Calculated properties

crystal  case  method  remark  ionization energy of occupied level 12, counted from the highest, degenerate levels grouped [eV]  ionization energy of occupied level 13, counted from the highest, degenerate levels grouped [eV]  ionization energy of occupied level 14, counted from the highest, degenerate levels grouped [eV]  ionization energy of occupied level 15, counted from the highest, degenerate levels grouped [eV]
gaseous AsMe2(NCO)  name: (isocyanato)dimethylarsine  G0W0@ωB97X-D3(BJ)//ωB97X-D3(BJ)  not checked against measurements  22.7  23.9  28.5  33.5
gaseous SiH2(thf)  name: dihydrido(tetrahydrofuran)silicon  G0W0@ωB97X-D3(BJ)//ωB97X-D3(BJ)  not checked against measurements  20.8  24.8  26.1  33.3